DFT results

Compound  Space group  Case  Functional  Remark  Result
trigonal divanadium nitride (V$_2$N)  P$\bar{3}$1m, #162  Cu-for-N substitution, the lowest of the inequivalent sites  r2SCAN meta-GGA  not checked against measurements  E$_{sol}$(Cu) vs. bulk Cu and N$_2$ 6.82 eV
an extra Mo atom in amorphous SiOₓ with x = 1.5  -  charge +1, Fermi level at mid-gap, mean over cells' lowest sites  PBEsol on r2SCAN geometries  not checked against measurements; the glass is a bond-switching model; the glass settled further in some cells; this method may prefer other sites  dissolution energy relative to bulk Mo 4.65 eV; dissolution energy with respect to a free Mo atom -2.47 eV